an O vacancy in amorphous InGaZnO4 (cooled at 3 K/ps), mean over sites by DD-PBE0 + transition-state theory with r2SCAN prefactors (remark: a learned potential made the glass; not checked against measurements; in r2SCAN it would probably ionise first at most sites; a larger cell would probably lower r2SCAN's barrier at most sites) → log10 of the lowest-barrier hop's rate per second (charge 0, the vacancy moves, at 100 °C) -9.3, log10 of the lowest-barrier hop's rate per second (charge 0, the vacancy moves, at 250 °C) -2.7, log10 of the lowest-barrier hop's rate per second (charge 0, the vacancy moves, at 400 °C) 1.0